Simulation summary

With HSE06 on r2SCAN geometries, we obtain for an O atom (bonded to 3 In and 1 Zn; to 2 In and 1 Zn without the defect; 2.67 Å from the defect) at interstitial H (charge -1; as H on metal; nearest metals In at 2.0 Å, In at 2.1 Å, In at 2.8 Å, In at 3.0 Å and Zn at 3.0 Å) in amorphous In-Zn oxide (In:Zn = 2:1) (remark: such values missed their lab check; a learned potential made the glass; usually not the lowest form at this charge; includes a lasting rearrangement of the glass) a ¹⁷O NMR quadrupolar coupling parameter C_Q of -3.63 MHz.
With r2SCAN, we obtain for an O atom (bonded to 3 Ga at 1.84 to 1.89 Å) (the lower in coupling of 2 such) in a-GaZnO (Ga:Zn = 2:1) (sample 3, generated by quenching, no defect introduced) (remark: such values missed their lab check; a learned potential made the glass) a ¹⁷O NMR quadrupolar coupling parameter C_Q of 5.49 MHz and an EFG tensor asymmetry of 0.19.